(110) face of bare tungsten, ordered monolayer of the amine C6H7N (R-NH2 → RNH2*, R = phenyl), Γ = 4.72 molecules nm⁻², 2/cell by r²SCAN+rVV10 on rev-vdW-DF2 geometries (remark: this kind of calculation missed its lab check; such changes were mostly too negative) → work function shift ΔΦ on coating -2.64 eV
N on an outer site of S in free-standing monolayer TiS3 by HSE06 hybrid DFT (remark: not checked against measurements) → formation energy for q = 0, chemical potentials from N2 gas and α-S 1.98 eV
amorphous Si3N4 with 4.3 NH2 and 4.3 NH per nm², reaction [C11H19O2]* + Ru(tmm)(CO)3 → [C11H19O2]Ru(tmm)(CO)2* + CO (Ru(tmm)(CO)3 = tricarbonyl(trimethylenemethane)ruthenium) at a full inhibitor layer of 2,2,6,6-tetramethyl-3,5-heptanedione (enol) (bound by Hthd + NH2* → C11H19O2* + NH3; 1.7 per nm²), less one molecule per cell,, 1.16 nm² cell by rev-vdW-DF2//r²SCAN+rVV10 (remark: not checked against measurements; an unconfirmed saddle; its edge-sharing tetrahedra may be unusually reactive; one patch of a glass that a learned potential made; the reference layer relaxed to a lower form; the slab has a lower form) → transition-state energy relative to the separated reactants 1.58 eV, activation energy from the adsorbed state 2.20 eV
7-layer stack of H-MoTe2 in AbA BcB CaC AbA BcB CaC AbA stacking, stacking sequence read from the bottom up, capital letters denote anions by rev-vdW-DF2 (remark: not checked against measurements) → difference in mean electrostatic potential at the atomic sites (layer 2 minus layer 1, counted from the bottom) -48.0 mV, difference in mean electrostatic potential at the atomic sites (layer 3 minus layer 2, counted from the bottom) -58.9 mV, difference in mean electrostatic potential at the atomic sites (layer 4 minus layer 3, counted from the bottom) -58.9 mV, difference in mean electrostatic potential at the atomic sites (layer 5 minus layer 4, counted from the bottom) -58.9 mV, difference in mean electrostatic potential at the atomic sites (layer 6 minus layer 5, counted from the bottom) -58.9 mV, difference in mean electrostatic potential at the atomic sites (layer 7 minus layer 6, counted from the bottom) -66.1 mV
H/Si(111) (1 ML, on-top sites), ordered monolayer of the alkyne C8H6 (Si-H* + R-C≡CH → Si-CH=CHR*, R = phenyl), Γ = 5.21 molecules nm⁻², 2/cell by optB88-vdW on rev-vdW-DF2 geometries (remark: this kind of calculation missed its lab check; such changes were mostly too negative) → work function shift relative to the uncoated surface, from the vacuum potential step in the absence of band bending -1.15 eV
amorphous In2O3, O atom (bonded to 5 In; to 4 In without the defect; 3.71 Å from the defect) at an O vacancy holding one H (charge +1; as H on metal; the missing O was bonded to 4 In; nearest metals In at 2.0 Å, In at 2.5 Å, In at 2.6 Å, In at 3.0 Å and In at 3.7 Å) by HSE06 on r²SCAN geometries (remark: such values missed their lab check; a learned potential made the glass; the sign means little, as η is near 1) → ¹⁷O quadrupole coupling C_Q (eQV_zz/h) 1.94 MHz
transition state of the gas-phase silylation Ir(MeCp)(cod) + SiH4 → Ir(SiH3)(cod) + MeCpH, singlet path, step 1 of 2; MeCpH: 1-methylcyclopentadiene, cod: 1,5-cyclooctadiene by ωB97X-D3(BJ) → d(H–C) for the bond formed by the reaction 2.55 Å, MBO of the H–C bond that forms in the reaction 0.00
A-type La2O3, La monovacancy, charge -2, spin 1/2, about Cs symmetry, nucleus: La with 7 O at 2.31 to 2.79 Å, 2.73 Å from the atom with the most spin, mean of 2 alike by PBEsol on HSE06 geometries (remark: this charge is never the stable one; the state is in doubt; the isotropic part lacks core polarization) → ¹³⁹La isotropic hyperfine coupling constant -9.24 MHz, anisotropic ¹³⁹La hyperfine coupling constant b (A∥ = a + 2b) 6.17 MHz
amorphous In-Ga-Zn oxide (In:Ga:Zn = 2:1:2), O atom (bonded to 2 In and 1 Ga; to 2 In, 1 Ga and 1 Zn without the defect; 2.97 Å from the defect) at an O vacancy (charge +2; the missing O was bonded to 2 Ga and 1 Zn; nearest metals Zn at 2.1 Å, Ga at 2.3 Å, Ga at 2.8 Å, Zn at 3.1 Å and In at 3.1 Å) by r2SCAN meta-GGA (remark: not checked against measurements; a learned potential made the glass; without the cell's charged background, about 0.2 eV higher per unit of positive charge; with the core hole its sign may differ) → initial-state contribution to the O 1s binding energy shift from the average over O atoms in the defect-free film 0.40 eV, ΔE_B(O 1s, initial state) with respect to the same site in the defect-free cell 0.15 eV
atomic H adsorbed on Ru(0001) precovered with 1.9 chd per nm², 1.59 nm² cell, chd: 1,3-cyclohexadiene by optB88-vdW//rev-vdW-DF2 (remark: the same calculation in rev-vdW-DF2 missed its lab check on clean surfaces; the clean surface's cell may differ in width) → ΔΔE_ads vs. clean surface (positive = weaker binding) 0.06 eV
hydroxylated m-ZrO2(-111) slab carrying 4.5 bridging OH per nm², reaction O-H* + MoO2Cl2 → O-MoO2Cl* + HCl at a full inhibitor layer of acetic acid (bound by AcOH + OH* → C2H3O2* + H2O; 4.5 per nm²), less one molecule per cell,, 1.33 nm² surface unit cell, gas-phase pressure of 10 Pa by transition-state theory on rev-vdW-DF2//r²SCAN+rVV10 (remark: not checked against measurements; with estimated vibrations) → Arrhenius activation energy at 400 °C, relative to the adsorbed state 1.25 eV, log10(k/s⁻¹) from the adsorbed state at 400 °C 3.8, log10 of the reaction probability at 400 °C -2.6
Pbcn-phase HfO2 with Y and Nb substituting 6.25% and 6.25% of the cations, respectively, relaxed lattice parameters and positions (zero stress), one Hf28Y2Nb2O64 SQS, no configurational averaging by HSE06 on r²SCAN+rVV10 geometries (remark: not checked against measurements) → HOMO energy relative to the polar Pca2_1 phase, anion-aligned -0.36 eV, conduction band edge relative to that of the polar Pca21 phase, with levels aligned at the anions 0.15 eV